At the DFT-PBEsol level, ordered Hf0.8Zr0.2Se1.8Te0.2 (P3m1) (remark: doubtful) shows a D(E) averaged from about 0.4 eV below to about 0.4 eV above EF of 0.141 states/eV per atom.
At the PET-OMat-S+D3(BJ) (machine-learned potential) level, Ti(Ca) (8-fold site) in Ca2SrMgSi2 (P2_1/c) (1 out of 8) shows an energy of substitution of 1.5 eV.
At the TPSS level, hexagonal ReB2 (P63/mmc) shows a D(E) averaged from about 0.4 eV below to about 0.4 eV above EF of 0.221 states/eV per atom.
According to MACE-MPA-0 (machine-learned potential), ordered ScTa0.5Nb0.5O4 (C2) has an average volume per atom of 11 Å³/atom.
At the HSE06@PBE level, the (110) surface of Zn2GeO4 (I-42d) (12.6 Å film) shows a valence band maximum below the vacuum level of 9.0 eV.
According to DFT-PBEsol, NaLiGeTeO6 (R3) has a Debye temperature ΘD from the average sound velocity of 396.1 K.
According to PBE+D3(BJ), SnSTe (P3m1) has a D(E) averaged from about 0.4 eV below to about 0.4 eV above EF of 0.376 states/eV per atom.
According to PBE0, ordered Sc0.5In0.5N (P4/mmm) has a calculated energy band gap of 2.0 eV.
According to DFT-HSE06, the (11-20) surface of Li2Zn2PAs (R3m) (4.1 Å film) has a CBM depth below vacuum of 2.3 eV.
According to DFT-PBEsol, Ti(Ru)[0] in B2 TiRu (32-atom supercell) has a D(E) averaged from about 0.4 eV below to about 0.4 eV above EF of 0.479 states/eV per atom.
At the DFT-PBE level, Al2CS (R3m) (remark: doubtful: it includes the strain energy of another functional's geometry) shows a formation enthalpy of 0.0 eV atom⁻¹.
At the PBE+D3(BJ) level, a 2D sheet of TaW3S8 (Cm) (2-layer slab) shows a mean nearest-neighbour distance of 2.412 angstrom, a height difference Δz between the highest and lowest atoms of 9.123 angstrom and an average layer-to-layer distance of 5.948 angstrom.
At the DFT-PBEsol level, Cu(Mg) (site 3 of 3) in Mg2ZnO3 (P-6m2) (1 out of 16) shows a calculated HOMO-LUMO gap of 0.445 eV.
At the DFT-PBEsol level, V substituting for Ta in TaNb2N3 (P-6m2) (1 in 4) shows a cell length a of 2.917 angstrom, a cell parameter along the c axis of 8.532 angstrom, an average distance from the dopant site to its 6 nearest neighbors of 2.174 angstrom and a ΔV_atom/V_atom of -1.609 %.
According to DFT (LDA), Sb substituting for As in Rh2As (Fm-3m) (25% Sb) has a D(E) averaged from about 0.4 eV below to about 0.4 eV above EF of 0.403 states/eV per atom.
At the DFT-PBE level, the (001) facet of rutile-type ZrO2 (P4_2/mnm) (film 8.1 angstroms in thickness) shows a calculated energy band gap of 3.0 eV. Measurements on ZrO2 (phase not stated) find a band gap of 5.8 eV (gate oxide).